Task: estimate the PBEsol result for a gold atom occupying a platinum lattice site in intermetallic HfRhPtZn (space group I-4m2, No. 119) (sublattice concentration 1/8).
Answer: substitutional energy 1.12 eV